{"compound": "α-cristobalite SiO2(101) with 4.9 Cl per nm²", "system": "etch step (*O)2SiCl2 + HF(g) → (*O)SiCl2F + *OH (HF breaking the Si-O back bond; once the site has reacted with 1 HCl), 1.63 nm² cell", "method": "HSE06-D3(BJ)//r²SCAN+rVV10 with a ωB97M-V cluster correction", "remark": "not checked against measurements", "adsorption energy before reaction (negative if bound) [eV]": -0.18, "reaction energy (from the separated reactants to the product) [eV]": 0.28}
{"compound": "α-AlF₃(011̄2) at its sixfold-coordinated site", "system": "ligand transfer F* + Al(C2H5)3 → C2H5* + AlF(C2H5)2, which hands C2H5 to a top Al atom (originally bonded to 6 F), 1.92 nm² surface cell", "method": "r²SCAN+rVV10", "remark": "not checked against measurements", "adsorption energy before reaction (negative if bound) [eV]": -2.03, "reaction energy (from the separated reactants to the adsorbed products, before desorption) [eV]": -1.52, "reaction energy (from the separated reactants to the separated products, in the surface's lowest form found) [eV]": -0.06}
{"compound": "hydrogen-covered diamond (001) with 2×1 periodicity", "system": "reaction NH2(g) + H* → NH3(g) (abstraction by a radical) at a surface C atom, 1.01 nm² surface cell", "method": "r²SCAN+rVV10", "remark": "not checked against measurements", "adsorption energy before reaction (negative if bound) [eV]": -0.16, "reaction energy (from the separated reactants to the separated products) [eV]": -0.24, "reaction energy (from the separated reactants to the adsorbed products, before desorption) [eV]": -0.47, "desorption energy of the gaseous product [eV]": 0.24}
{"compound": "Ge(110) capped by a monolayer of F, one on each topmost Ge", "system": "etch step (*Ge)(*GeF)2GeF + MeOH(g) → (*Ge)(*GeF)2Ge(OCH3) + HF(g) (MeOH replacing F), 1.36 nm² surface cell", "method": "rev-vdW-DF2//r²SCAN+rVV10", "remark": "not checked against measurements", "adsorption energy before reaction (negative if bound) [eV]": -0.67, "reaction energy (from the separated reactants to the separated products) [eV]": -0.07, "reaction energy (from the separated reactants to the adsorbed products, before desorption) [eV]": -0.40, "desorption energy of the gaseous product [eV]": 0.32}
{"compound": "hydroxylated bixbyite In₂O₃(111) with 3.4 bridging OH/nm²", "system": "reaction O-H* + InBr3 → O-InBr2* + HBr (first ligand exchange), 1.78 nm² surface cell", "method": "ωB97M-V//r²SCAN+rVV10", "remark": "not checked against measurements", "adsorption energy before reaction (negative if bound) [eV]": -2.58, "reaction energy (from the separated reactants to the separated products) [eV]": -0.24, "reaction energy (from the separated reactants to the separated products, at the best site found) [eV]": -0.53, "reaction energy (from the separated reactants to the adsorbed products, before desorption) [eV]": -0.60, "desorption energy of the gaseous product [eV]": 0.36}
{"compound": "hydroxylated alpha-Al₂O₃ (0001) surface with 15.3 bridging OH groups per square nanometre", "system": "reaction O-SiMe3* + WF6 → O-WF5* + SiMe3F (inhibitor's displacement; following O-H* + SiMe3(NMe2) → O-SiMe3* + HNMe2; the grafted Si is bonded to one O of the surface), 1.37 nm² surface cell", "method": "rev-vdW-DF2//r²SCAN+rVV10", "remark": "not checked against measurements", "adsorption energy before reaction (negative if bound) [eV]": -0.33, "reaction energy (from the separated reactants to the separated products, at the best site found) [eV]": -0.99}
{"compound": "clean InP(111)A-2×2", "system": "reaction SiH4(g) → SiH3* + H* (dissociative adsorption; SiH3 goes to the P atom and H to the In atom) at two bonded surface atoms (bare In and bare P), 1.80 nm² cell", "method": "RPBE//r²SCAN+rVV10", "remark": "not checked against measurements", "adsorption energy before reaction (negative if bound) [eV]": 0.11, "reaction energy (from the separated reactants to the product) [eV]": 0.53, "reaction energy (from the separated reactants to the product, at the best site found) [eV]": -0.08}
{"compound": "otherwise H-passivated 4H-SiC(112̄0)", "system": "reaction H(g) + CH3* → CH4(g) (abstraction by a radical) at a surface Si atom, neighbouring C capped by H, 1.07 nm² simulation cell", "method": "r²SCAN+rVV10", "remark": "not checked against measurements", "adsorption energy before reaction (negative if bound) [eV]": -0.03, "reaction energy (from the separated reactants to the adsorbed products, before desorption) [eV]": -1.20, "desorption energy of the gaseous product [eV]": 0.13}
{"compound": "dimer-reconstructed Si(100)-(2×1) surface with each dimer atom capped by one Cl", "system": "etch step (*Si)2(*SiCl)SiCl + H(g) → (*Si)(*SiCl)SiHCl + *Si• (H• breaking the Si-Si back bond), 1.18 nm² surface cell", "method": "HSE06-D3(BJ)//r²SCAN+rVV10 with a CCSD(T) cluster correction", "remark": "not checked against measurements", "adsorption energy before reaction (negative if bound) [eV]": -0.02, "reaction energy (from the separated reactants to the product) [eV]": -0.81}
{"compound": "InGaZnO₄ (amorphous, OH coverage 6.9 nm⁻²)", "system": "reaction O-H* + InCp → O-In* + CpH (first ligand exchange), 1.16 nm² supercell", "method": "RPBE//r²SCAN+rVV10", "remark": "not checked against measurements; a ligand has slipped in that state; one patch of a glass that a learned potential made", "adsorption energy before reaction (negative if bound) [eV]": 0.69}
{"compound": "monoclinic ZrO₂(1̄11) hydroxylated to 4.5 bridging OH/nm²", "system": "reaction O-H* + Si2Cl6 → O-Si(SiCl3)Cl2* + HCl (first ligand exchange; SiCl3 = trichlorosilyl), 1.33 nm² supercell", "method": "HSE06-D3(BJ)//r²SCAN+rVV10", "remark": "not checked against measurements; includes a rearrangement of the surface", "adsorption energy before reaction (negative if bound) [eV]": -2.97}
{"compound": "(0001)-oriented beta-Si₃N₄ with surface concentrations of 6.0 NH₂/nm2 and 6.0 NH/nm2", "system": "reaction N-SiH(NMe2)2* + N → N-SiH(NMe2)(NMeCH2)* + NH (hydrogen abstraction by a radical; following N-H* + SiH(NMe2)3 → N-SiH(NMe2)2* + HNMe2; the grafted Si is bonded to one NH of the surface), 1.50 nm² supercell", "method": "RPBE//r²SCAN+rVV10", "remark": "not checked against measurements; no other adsorption site was searched", "adsorption energy before reaction (negative if bound) [eV]": 0.06}
{"compound": "hydroxylated (1̄11)-oriented monoclinic HfO₂ bearing 2.3 terminal hydroxyls and 2.3 bridging hydroxyls (OH) per nm²", "system": "etch step HBr(g) → Br (on 1 Hf) + H (on 1 O), with the surface's H-O formed, and O-H parted (HBr splitting its H-Br bond, starting over Hf and O), 1.31 nm² surface cell", "method": "ωB97M-V//r²SCAN+rVV10", "remark": "not checked against measurements", "adsorption energy before reaction (negative if bound) [eV]": -0.55, "reaction energy (from the separated reactants to the product) [eV]": -1.72}
{"compound": "clean (001) surface of germanium with 2×1 periodicity", "system": "reaction Si3H8(g) → SiH(SiH3)2* + H* (dissociative adsorption; SiH(SiH3)2 goes to the Sn atom and H to the Ge atom) at neighbouring atoms of two dimers in one row (bare Ge and bare Sn), 2.56 nm² surface cell", "method": "r²SCAN+rVV10", "remark": "not checked against measurements", "adsorption energy before reaction (negative if bound) [eV]": -0.73}
{"compound": "clean GaAs(110) surface", "system": "reaction PH3(g) → PH2* + H* (dissociative adsorption; PH2 goes to the Ga atom and H to the P atom) at two bonded surface atoms (bare Ga and bare P), 1.35 nm² surface cell", "method": "r²SCAN+rVV10", "remark": "not checked against measurements", "adsorption energy before reaction (negative if bound) [eV]": -0.84, "reaction energy (from the separated reactants to the product) [eV]": -0.90}
{"compound": "H-covered AlN(000-1)", "system": "reaction CH3(g) + H* → CH4(g) (abstraction by a radical) at a surface N atom, H on three top atoms in four, 1.00 nm² cell", "method": "HSE06-D3(BJ)//r²SCAN+rVV10", "remark": "not checked against measurements", "adsorption energy before reaction (negative if bound) [eV]": -0.26, "reaction energy (from the separated reactants to the separated products) [eV]": 0.10, "reaction energy (from the separated reactants to the adsorbed products, before desorption) [eV]": -0.12, "desorption energy of the gaseous product [eV]": 0.22}
{"compound": "LaF₃ (0001)", "system": "ligand transfer F* + SiHCl(CH3)2 → H* + SiFCl(CH3)2, which hands H to a top La atom (originally bonded to 9 F), 1.33 nm² surface cell", "method": "ωB97M-V//r²SCAN+rVV10", "remark": "not checked against measurements", "adsorption energy before reaction (negative if bound) [eV]": -0.65, "reaction energy (from the separated reactants to the separated products) [eV]": 0.99, "reaction energy (from the separated reactants to the adsorbed products, before desorption) [eV]": 0.32, "desorption energy of the gaseous product [eV]": 0.67}
{"compound": "(001)-(2×1) surface of Si₀.₂₅Ge₀.₇₅ strained to silicon (−3.0%), hydrogen-terminated away from the reaction site", "system": "reaction Ge2H6(g) → GeH3* + GeH3* (dissociative adsorption) at the two atoms of one dimer (bare Si and bare Si), 2.36 nm² surface cell", "method": "RPBE//r²SCAN+rVV10", "remark": "not checked against measurements; one random arrangement of the alloy", "adsorption energy before reaction (negative if bound) [eV]": 0.24, "reaction energy (from the separated reactants to the product) [eV]": -1.73}
{"compound": "LiF (100)", "system": "ligand transfer F* + SiHCl3 → Cl* + SiHFCl2, which hands Cl to a top Li atom (originally bonded to 5 F), 1.18 nm² surface cell", "method": "RPBE//r²SCAN+rVV10", "remark": "not checked against measurements", "adsorption energy before reaction (negative if bound) [eV]": 0.24, "reaction energy (from the separated reactants to the separated products) [eV]": 0.02, "reaction energy (from the separated reactants to the adsorbed products, before desorption) [eV]": 0.19, "desorption energy of the gaseous product [eV]": -0.17}
{"compound": "OH-functionalized amorphous Ta₂O₅ at 4.7 OH/nm²", "system": "etch step *Ta + *OH + HF(g) → *Ta-F + H2O(g) (HF turning OH into H2O), before the step the site Ta has bonds to O of 1.90, 1.90, 1.90, 2.04, 2.09 and 2.10 Å, 1.27 nm² slab cell", "method": "rev-vdW-DF2//r²SCAN+rVV10", "remark": "not checked against measurements; one patch of a glass that a learned potential made; other bonds change too; the surface is metastable, as it has a lower form", "adsorption energy before reaction (negative if bound) [eV]": -1.01}
{"compound": "pristine GaAs(110) surface", "system": "reaction SiH3(NiPr2) → SiH3* + NiPr2* (dissociative adsorption), 1.35 nm² surface cell", "method": "rev-vdW-DF2//r²SCAN+rVV10", "remark": "not checked against measurements", "adsorption energy before reaction (negative if bound) [eV]": -0.71, "reaction energy (from the separated reactants to the product) [eV]": -0.22, "reaction energy (from the separated reactants to the product, at the best site found) [eV]": -0.26}
{"compound": "H-covered GaN(000-1)", "system": "reaction NH2(g) + H* → NH3(g) (abstraction by a radical) at a surface N atom, H on three top atoms in four, 1.05 nm² cell", "method": "HSE06-D3(BJ)//r²SCAN+rVV10", "remark": "not checked against measurements", "adsorption energy before reaction (negative if bound) [eV]": -0.48, "reaction energy (from the separated reactants to the separated products) [eV]": -0.02, "reaction energy (from the separated reactants to the adsorbed products, before desorption) [eV]": -0.49, "desorption energy of the gaseous product [eV]": 0.47}
{"compound": "In-adatom-stabilized clean InN(0001̄)-(2×2) surface", "system": "reaction GeH4(g) → GeH3* + H* (dissociative adsorption; GeH3 goes to the In adatom and H to the N rest atom) at an adatom and the nearest rest atom (bare In and bare N), 1.30 nm² surface cell", "method": "rev-vdW-DF2//r²SCAN+rVV10", "remark": "not checked against measurements", "adsorption energy before reaction (negative if bound) [eV]": -0.28, "reaction energy (from the separated reactants to the product) [eV]": -2.93}
{"compound": "MgCl₂ (101̄4)", "system": "ligand transfer Cl* + CH3COOH → CH3COO* + HCl, which hands CH3COO to a top Mg atom (originally bonded to 5 Cl), 1.56 nm² surface cell", "method": "RPBE//r²SCAN+rVV10", "remark": "not checked against measurements", "adsorption energy before reaction (negative if bound) [eV]": -0.58, "reaction energy (from the separated reactants to the separated products) [eV]": 0.15, "reaction energy (from the separated reactants to the adsorbed products, before desorption) [eV]": 0.31, "desorption energy of the gaseous product [eV]": -0.17, "reaction energy (from the separated reactants to the separated products, in the surface's lowest form found) [eV]": 0.28}